Simulation summary

At the MACE-MPA-0 (machine-learned potential) level, ScURe<sub>4</sub> (space group P6<sub>3</sub>mc) (remark: doubtful: the cell and its end members may not have kept one structure) shows an energy of mixing from URe2 and ScRe2 in the P63/mmc structure of 105.3 meV/atom.